Computed values

| Crystal | Functional | Remark | ΔrE for separately adsorbed species [eV] |
|---|---|---|---|
| CH₂C(C)CCHCHC(C)CCHO* → CCHCHC(C)CCHO* + CH₂CC* on Ru(0001) | r2SCAN+rVV10//rev-vdW-DF2 | not checked against measurements | -0.29 |
| the reaction MoCp2Cl* → MoCpCl* + (Cp)* on Mo(110) | rev-vdW-DF2 | this method puts whole depositions too far uphill | -0.42 |